Computed values

Q: What does DFT-r2SCAN give for Ba2 Mg5 Zn12 (R3̄m)?
A: The n(Ba 5p) per atom summed over filled states is 6.0, the occupied Ba 5p band centre relative to EF is -13.32 eV, the n(Zn 3d) per atom summed over filled states is 10 and the occupied Zn 3d band centre relative to EF is -7.37 eV.

Task: estimate the DFT-r2SCAN result for Ga1 In1 La1 Y1 (P4mm).
Answer: optical absorption per unit volume of a small spherical particle in water between 400 and 700 nm 16 μm²/μm³ and optical absorption per unit volume of a small spherical particle in water between 700 and 1350 nm 3.8 μm²/μm³

Q: What does DFT-r2SCAN give for Ag4 Al1 Zn2 (Cmmm)?
A: The color coordinate L* is 85, the a* is -1, the CIE b* is 1 and the chroma in the CIE L*a*b* colour space is 2.

Q: What does DFT-r2SCAN give for N6 Ti4 Zr1 (Cmcm)?
A: The reflectivity (450 nm) is 34 %, the reflectivity (550 nm) is 28 %, the reflectivity (633 nm) is 20 % and the reflectivity (650 nm) is 18 %.

Task: estimate the DFT-r2SCAN result for Cu2 Ni1 (C2/m).
Answer: nickel 3d density of states at the Fermi energy per eV per nickel atom 0.95 and copper 3d density of states at the Fermi energy per eV per copper atom 0.11

Q: What does DFT-HSE06 give for Rb2MnV2O7 (P42/mnm)?
A: The largest sphere-integrated Mn moment magnitude is 4.05 μB.

Task: estimate the r2SCAN+rVV10 result for Na2Pb3PuS6 (C2/m).
Answer: mh* at 5° from [101] 0.42 m₀, mh* at 5° from [101̄] 1.3 m₀ and b-axis hole mass mh,b 2.8 m₀

Task: estimate the r2SCAN+rVV10 result for Bi2 S8 Sn5 (P3̄m1).
Answer: bismuth 6s density of states at the Fermi energy per eV per bismuth atom 0.001, bismuth 6p density of states at the Fermi energy per eV per bismuth atom 0.007, tin 5s density of states at the Fermi energy per eV per tin atom 0.006, tin 5p density of states at the Fermi energy per eV per tin atom 0.007 and sulfur 3p density of states at the Fermi energy per eV per sulfur atom 0.007

Q: What does DFT-r2SCAN give for B1 Mg1 Sc1 (R3̄m)?
A: The magnetization M is 0.12 μ_B/atom.

Task: estimate the r2SCAN+rVV10 result for C₆H₈AgBrN₂ (P2₁/c).
Answer: elastic stiffness constant C11 20.1 GPa, elastic stiffness constant C12 13.7 GPa, elastic stiffness constant C13 16.6 GPa, elastic stiffness constant C22 20.9 GPa, elastic stiffness constant C23 12.3 GPa and elastic stiffness constant C33 27.2 GPa

Task: estimate the r2SCAN+U+rVV10 result for Cl1 Fe1 O7 Te3 (P2₁/c).
Answer: NN Fe–O separation 1.86 Å, NN Te–O separation 1.87 Å and NN Te–Cl separation 3.04 Å

Task: estimate the r2SCAN+rVV10 result for NaIn2PaSe4 (P2/m).
Answer: formation energy from the elements -1.04 eV/atom